Simulation summary

At the PBEsol level, an Ir-for-Ge substitution in rutile germanium dioxide [#136] (1/16 substitution) shows a substitution energy of 3.3 eV.
At the AM05 level, a neutral native Cd interstitial in MgCdZn4O6 [#143] (relative to the pure elements, supercell of 36 atoms) (remark: doubtful: it includes the strain energy of another functional's geometry) shows a formation energy of 4.0 eV.
According to PET-OMat-S (machine-learned potential), NbMo3Co4Si4 [#6] has a shear modulus (Hill average) of 118.9 GPa, a Young's modulus (Hill average) of 303.8 GPa, a highest zone-centre vibration of the computed cell of 439.3 cm⁻¹, an energy of mixing from NbCoSi and MoCoSi in the Pnma structure of -4.222 meV/atom, a Poisson's ratio (Hill average) of 0.277 and a longitudinal speed of sound in a polycrystal of 7.004 km/s.
At the HISS level, a film, in (10-10) orientation, of Cs2CaCdI6 (around 7 Å in thickness) shows a calculated smallest direct gap of 4.087 eV.
At the PBEsol level, Zn2InAl3O8 [#1] shows a lattice constant a of 3.148 Å, a lattice constant b of 5.498 Å and a lattice constant c of 8.676 Å.
At the PBEsol level, CoCuSn6 [R-3] shows a volume of 23 Å³ per atom.
According to PBEsol, a (001)-oriented AgCuO2 surface [#14] (t_film = 9.6 Å) has a work function of 5.4 eV.
At the HSE06 level, Cd5Zn2Se3Te4 [#1] shows a calculated widest gap near the Fermi level of 1.549 eV and a calculated gap between filled and empty levels of 1.549 eV.
According to PBEsol, the (100) surface of CaAuAl [P4/nmm] (19.3 Å film) has a surface energy of 1.0 J/m².
At the PBEsol level, a (010)-oriented Mn2TiSe4 surface [#8] (t_film = 3.5 Å) shows a surface energy of 0.4 J/m².
According to LDA, a (10-11)-oriented Ta2Nb5 surface [#166] (t_film = 7.9 Å) has a work function of 4.1 eV.
At the vdW-DF3-opt2 level, a neutral vacancy on the Sn sublattice in Ta3V4Sn [#123] (relative to the pure elements, supercell of 32 atoms) (remark: doubtful: it includes the strain energy of another functional's geometry) shows a formation energy of 4.1 eV.
According to r2SCAN, MgCdSe2 [#122] has a calculated band gap of 2.1 eV.
According to HSE06, a (110)-oriented HfTiTaPd surface [#99] (t_film = 4.6 Å) (remark: doubtful: it includes the strain energy of another functional's geometry) has a surface energy of 1.9 J/m².
According to HSE06, a (100)-oriented SnGe5 surface [#36] (12.3 Å thick hydrogen-passivated film) (remark: doubtful: it includes the strain energy of another functional's geometry) has a surface energy relative to the bulk and H2 molecules of 0.298 J/m².
At the HSE12 level, a (001)-oriented MgHfSb surface [#129] (t_film = 22.0 Å) shows a density of states within about 0.2 eV of the Fermi level of 0.210 states/eV per atom.